Simulation summary

compound	symmetry	method	result
Sr2Pt3AgSb4	P-4m2	r²SCAN	unscreened plasma energy of free electrons 4.05 eV; least unscreened plasma energy over polarisations 3.24 eV; lowest plasmon 13.50 eV; plasmonic quality −ε1/ε2 at 633 nm 0.39; sunlight absorbed by an opaque piece 44 %; daylight through a 10 nm film 47 %
Hf3 Ru4 Zn1	P4/mmm	r²SCAN	unscreened plasma energy of free electrons 5.00 eV; least unscreened plasma energy over polarisations 4.94 eV; lowest plasmon 12.86 eV; sunlight absorbed by an opaque piece 48 %; daylight through a 10 nm film 21 %; width of hyperbolic range 0.00 eV
Mg1 N4 Nb1 Sc2	P2/m	r²SCAN	unscreened plasma energy of free electrons 4.44 eV; least unscreened plasma energy over polarisations 3.89 eV; lowest plasmon 1.78 eV; width of clear window above plasmon 0.59 eV; sunlight absorbed by an opaque piece 58 %; daylight through a 10 nm film 77 %
Pt3Al	Pm-3m	r²SCAN	unscreened plasma energy of free electrons 4.75 eV; lowest plasmon 18.88 eV; sunlight absorbed by an opaque piece 41 %; daylight through a 10 nm film 11 %; mean interband ε2 from 800 to 2500 nm 20
Y6InAl5	Immm	r²SCAN	unscreened plasma energy of free electrons 3.68 eV; least unscreened plasma energy over polarisations 3.58 eV; lowest plasmon 13.42 eV; plasmonic quality −ε1/ε2 at 633 nm 0.09; sunlight absorbed by an opaque piece 41 %; daylight through a 10 nm film 16 %
Co3 Fe3 Si2	R3m	r²SCAN	unscreened plasma energy of free electrons 5.26 eV; least unscreened plasma energy over polarisations 4.84 eV; lowest plasmon 1.10 eV; width of clear window above plasmon 0.00 eV; sunlight absorbed by an opaque piece 43 %; daylight through a 10 nm film 14 %
Au1 Sn1 Zn1 Zr1	Pmmm	r²SCAN	unscreened plasma energy of free electrons 4.82 eV; least unscreened plasma energy over polarisations 4.26 eV; lowest plasmon 13.89 eV; sunlight absorbed by an opaque piece 46 %; daylight through a 10 nm film 19 %; width of hyperbolic range 0.00 eV
Ge2 Pd3	Cmcm	r²SCAN	unscreened plasma energy of free electrons 5.39 eV; least unscreened plasma energy over polarisations 4.45 eV; lowest plasmon 17.53 eV; plasmonic quality −ε1/ε2 at 633 nm 0.22; sunlight absorbed by an opaque piece 37 %; daylight through a 10 nm film 26 %
Ti5NiIr4	P4/mmm	r²SCAN	unscreened plasma energy of free electrons 4.73 eV; lowest plasmon 13.44 eV; sunlight absorbed by an opaque piece 44 %; daylight through a 10 nm film 17 %; width of hyperbolic range 0.00 eV; mean interband ε2 from 800 to 2500 nm 23
Sr2MgGa4Al3	P-4m2	r²SCAN	unscreened plasma energy of free electrons 4.23 eV; least unscreened plasma energy over polarisations 2.07 eV; lowest plasmon 12.72 eV; sunlight absorbed by an opaque piece 41 %; daylight through a 10 nm film 15 %; width of hyperbolic range 0.04 eV
Au8 Mg2 Sc1	C2/m	r²SCAN	unscreened plasma energy of free electrons 5.01 eV; least unscreened plasma energy over polarisations 4.85 eV; plasmonic quality −ε1/ε2 at 633 nm 0.65; sunlight absorbed by an opaque piece 33 %; daylight through a 10 nm film 25 %; width of hyperbolic range 0.00 eV
TaNiIrAl	F-43m	r²SCAN	unscreened plasma energy of free electrons 2.86 eV; lowest plasmon 19.20 eV; sunlight absorbed by an opaque piece 52 %; daylight through a 10 nm film 22 %; mean interband ε2 from 800 to 2500 nm 15
Cu8 Mg3 Sc1	R3m	r²SCAN	unscreened plasma energy of free electrons 5.01 eV; least unscreened plasma energy over polarisations 4.67 eV; lowest plasmon 11.50 eV; plasmonic quality −ε1/ε2 at 633 nm 1.0; sunlight absorbed by an opaque piece 25 %; daylight through a 10 nm film 32 %
Cu2 Pd3 Y2	C2/m	r²SCAN	unscreened plasma energy of free electrons 3.92 eV; least unscreened plasma energy over polarisations 3.26 eV; lowest plasmon 8.43 eV; plasmonic quality −ε1/ε2 at 633 nm 0.36; sunlight absorbed by an opaque piece 38 %; daylight through a 10 nm film 33 %
Bi2 In8 Zn1	Immm	r²SCAN	unscreened plasma energy of free electrons 5.62 eV; least unscreened plasma energy over polarisations 5.33 eV; lowest plasmon 11.33 eV; plasmonic quality −ε1/ε2 at 633 nm 1.4; sunlight absorbed by an opaque piece 18 %; daylight through a 10 nm film 14 %
SrSiH	R-3m	r²SCAN	unscreened plasma energy of free electrons 2.08 eV; least unscreened plasma energy over polarisations 0.73 eV; lowest plasmon 12.70 eV; interband onset 0.57 eV; sunlight absorbed by an opaque piece 69 %; daylight through a 10 nm film 50 %